{"compound": "Fe2CoPdNi4", "space_group": "P4/mmm", "method": "hybrid DFT (HSE06)", "remark": "doubtful: it includes the strain energy of another functional's geometry", "enthalpy of formation [eV/atom]": -0.2}
{"compound": "Si2BiO3", "space_group": "Cmcm", "method": "rev-vdW-DF2", "enthalpy of formation [eV/atom]": -1.1}
{"compound": "Cd2Be4Se3Te3", "space_group": "P3m1", "method": "hybrid DFT (HSE06)", "enthalpy of formation [eV/atom]": -0.6}
{"compound": "monoclinic Ge3Si3N8", "space_group": "#5", "method": "hybrid DFT (HSE06)", "remark": "doubtful: two programs disagree under PBEsol", "enthalpy of formation [eV/atom]": -0.6}
{"compound": "rhombohedral Cd7S3Te4", "space_group": "#160", "method": "BEEF-vdW", "remark": "doubtful: it includes the strain energy of another functional's geometry", "enthalpy of formation [eV/atom]": -0.5}
{"compound": "ilmenite-type CuVO3", "space_group": "#148", "method": "hybrid DFT (HSE06)", "enthalpy of formation [eV/atom]": -1.8}
{"compound": "tetragonal KBe4As3", "space_group": "#123", "method": "DFT (PBEsol)", "enthalpy of formation [eV/atom]": -0.3}
{"compound": "cubic Cs2LiRhF6", "space_group": "#225", "method": "AM05", "remark": "doubtful: it includes the strain energy of another functional's geometry", "enthalpy of formation [eV/atom]": -2.5}
{"compound": "monoclinic Zr4CoSi4", "space_group": "#12", "method": "OFR2", "remark": "doubtful: it includes the strain energy of another functional's geometry", "enthalpy of formation [eV/atom]": -0.9}
{"compound": "trigonal Pb3SnCd2Te6", "space_group": "#164", "method": "MACE-MPA-0 (machine-learned potential)", "enthalpy of formation [eV/atom]": -0.4}
{"compound": "Ti2FeN", "space_group": "R-3m", "method": "DFT (r2SCAN)", "enthalpy of formation [eV/atom]": -1.0}
{"compound": "tetragonal RaAgSF", "space_group": "#129", "method": "PET-MAD-S 1.6 (machine-learned potential)", "enthalpy of formation [eV/atom]": -2.2}
{"compound": "tetragonal TiAlPt10P2", "space_group": "#139", "method": "DFT (r2SCAN)", "enthalpy of formation [eV/atom]": -0.7}
{"compound": "hexagonal Cu2Co3In3", "space_group": "#189", "method": "PET-OMat-S (machine-learned potential)", "enthalpy of formation [eV/atom]": 0.3}
{"compound": "tetragonal SrPt2As", "space_group": "#122", "method": "DFT (PBEsol)", "enthalpy of formation [eV/atom]": -0.6}
{"compound": "tetragonal Pd4Ag2MgZn", "space_group": "#123", "method": "DFT (r2SCAN)", "enthalpy of formation [eV/atom]": -0.4}
{"compound": "trigonal Be3Zn3SeTe5", "space_group": "#156", "method": "DFT (r2SCAN)", "enthalpy of formation [eV/atom]": -0.5}
{"compound": "orthorhombic HfZrTaNbSn2", "space_group": "#40", "method": "hybrid DFT (HSE06)", "remark": "doubtful: it includes the strain energy of another functional's geometry", "enthalpy of formation [eV/atom]": -0.4}
{"compound": "orthorhombic Ti3VN4", "space_group": "#65", "method": "rSCAN", "remark": "doubtful: it includes the strain energy of another functional's geometry", "enthalpy of formation [eV/atom]": -1.8}
{"compound": "tetragonal cadmium tin nitride", "space_group": "#122", "method": "DFT (PBEsol)", "enthalpy of formation [eV/atom]": 0.1}
{"compound": "tetragonal K2VFCl4", "space_group": "#123", "method": "DFT (r2SCAN)", "enthalpy of formation [eV/atom]": -2.2}
{"compound": "orthorhombic Mo3Rh4Co", "space_group": "#35", "method": "vdW-DF-cx", "remark": "doubtful: it includes the strain energy of another functional's geometry", "enthalpy of formation [eV/atom]": -0.1}
{"compound": "dry ice (carbon dioxide)", "method": "DFT (r2SCAN)", "remark": "doubtful: it includes the strain energy of another functional's geometry", "enthalpy of formation [eV/atom]": -1.4}
{"compound": "monoclinic Ca2CoNi3", "space_group": "#12", "method": "DFT (PBEsol)", "enthalpy of formation [eV/atom]": -0.1}